According to r2SCAN+rVV10, the etch step HBr(g) → Br (on 3 Pt) + H (on 1 Pt) (HBr breaking its H-Br bond) on adsorbate-free Pt(111) (in-plane supercell area: 1.07 nm2) (remark: not checked against measurements; its electronic state is in doubt) has a reaction energy (from the separated reactants to the product) of -1.81 eV.
According to RPBE//rev-vdW-DF2, the reaction Ru(Me-amd)2(CO)2* → Ru(CH3NC(CH3)NCH2)(Me-amd)(CO)2* + H* on Ru/Si-terminated CsCl-type RuSi(110) (Me-amd: N,N'-dimethylacetamidinate) (remark: this method puts whole depositions too far uphill) has a reaction energy (each species adsorbed separately) of 0.30 eV.
At the r2SCAN on r2SCAN+rVV10 geometries level, the reaction Si-O + H2 → Si-H + H-O of one molecule with one Si-O bond in amorphous-phase Si2N2O (one representative site, d(Si–O) = 1.6 Å, ∠Si–O–Si = 145°, attacked Si bound to 3 O + 1 N, leaving O to 2 Si) (remark: the same calculation in r2SCAN+rVV10 missed its lab check on reaction energies; a learned potential made the glass; the attacked bond doesn't fully break) shows a reaction energy (from the free gas and the empty glass, negative if favourable) of 2.34 eV.
At the rev-vdW-DF2//r2SCAN+rVV10 level, the reaction O-H* + SiMe2(nBu)(NMe2) → O-SiMe2(nBu)* + HNMe2 (SiMe2(nBu)(NMe2) = butyl(dimethylamino)dimethylsilane) on amorphous HfO2 with 6.7 OH per nm² (1.19 nm² cell) (remark: not checked against measurements; one patch of a glass that a learned potential made) shows a reaction energy (from the separated reactants to the adsorbed products) of -1.82 eV, a reaction energy (from the separated reactants to the separated products) of -0.98 eV and a desorption energy of the gaseous product of 0.83 eV.
According to RPBE//rev-vdW-DF2, NHNH* → 2 NH* on Hf/N-terminated HfN(100) (remark: not checked against measurements; the program warned about an electronic state) has a reaction energy (each species adsorbed separately) of -0.83 eV.
At the optB88-vdW//rev-vdW-DF2 level, the reaction Mo(EtCp)2* + O* → Mo(cyclo[C(CH2CH2)CHCHCHCH])(EtCp)* + OH* on Mo(110) (remark: this method puts whole depositions too far uphill) shows a reaction energy (each species adsorbed separately) of 0.87 eV.
At the RPBE//rev-vdW-DF2 level, the surface step CH2CCCH2CHC* + O* → CH2CCCHCHC* + OH* on the (211) face of iridium (remark: not checked against measurements) shows a reaction energy (each species adsorbed separately) of 0.22 eV.
According to optB88-vdW//rev-vdW-DF2, NbCl5(ads) → NbCl4(ads) + Cl(ads) on Si-terminated NbSi2(10-12) (remark: this method puts whole depositions too far uphill) has a reaction energy (each species adsorbed separately) of -0.60 eV.
According to rev-vdW-DF2, CH2C(O)CHC(CH)O* → CH2C(O)CHC(C)O* + H* on Rh(211) (remark: not checked against measurements) has a reaction energy (each species adsorbed separately) of -0.25 eV.
According to rev-vdW-DF2, the splitting of SiHCH3* into CH3* and SiH* on the Mo3Si(110) surface with silicon as the outermost layer (remark: not checked against measurements) has a reaction energy (each species adsorbed separately) of 0.36 eV.
According to r2SCAN+rVV10, the ligand transfer F* + TiCl4 → Cl* + TiFCl3, which hands Cl to a top Zn atom (originally bonded to 4 F and 1 O) on surface-fluorinated wurtzite ZnO(10-10), θ(F) = 11.9 nm⁻² (in-plane supercell area: 1.34 nm2) (remark: not checked against measurements; the surface is metastable, as it has a lower form) has a reaction energy (from the separated reactants to the separated products) of -0.79 eV and a reaction energy (from the separated reactants to the adsorbed products, before desorption) of -0.77 eV.
At the rev-vdW-DF2 level, the reaction H2O* + I* → HI* + OH* on Al-terminated Al3Ti(110) (remark: not checked against measurements) shows a reaction energy (each species adsorbed separately) of 0.51 eV.
At the rev-vdW-DF2 level, the reaction Ir(acac)2* + H* → Ir(acac)* + Hacac* on Al/Ir-terminated IrAl(110) (Hacac: acetylacetone (enol), acac: acetylacetonate) (remark: this method puts whole depositions too far uphill) shows a reaction energy (each species adsorbed separately) of 0.22 eV.
At the rev-vdW-DF2 level, C2H5* dissociation into C2H4* and H* on the Si-terminated C49-TiSi2(021) surface (a < c < b) (remark: not checked against measurements) shows a reaction energy (each species adsorbed separately) of 0.37 eV.
At the rev-vdW-DF2//r2SCAN+rVV10 level, the reaction O-H* + MoCl5 → O-MoCl4* + HCl at a full inhibitor layer of acetic acid (bound by AcOH + OH* → C2H3O2* + H2O; 5.4 per nm²) on a-Al2O3 with an OH site density of 7.2 sites/nm² (1.11 nm² periodic slab model) (remark: not checked against measurements; a product has no bond to the surface, and might desorb; a surface atom is drawn up, over an unknown barrier; one patch of a glass that a learned potential made; other bonds change too; the reference layer relaxed to a lower form; the slab has a lower form) shows a reaction energy (from the separated reactants to the adsorbed products) of 0.84 eV and a reaction energy (from the separated reactants to the separated products) of 1.08 eV.
At the r2SCAN+rVV10 level, the reaction Ru(chd)(CO)3 → Ru(chd)(CO)2* + CO (Ru(chd)(CO)3 = tricarbonyl(1,3-cyclohexadiene)ruthenium) at a full inhibitor layer of acetic acid (bound by AcOH + NH2* → C2H3O2* + NH3; 4.3 per nm²), less one molecule per cell, on amorphous Si3N4 surface with 4.3 NH2 nm⁻² and 4.3 NH nm⁻² (1.16 nm² periodic slab model) (remark: not checked against measurements; its edge-sharing tetrahedra may be unusually reactive; one patch of a glass that a learned potential made; the slab has a lower form) shows a reaction energy (from the separated reactants to the adsorbed products) of 0.42 eV and a reaction energy (from the separated reactants to the separated products) of 0.74 eV.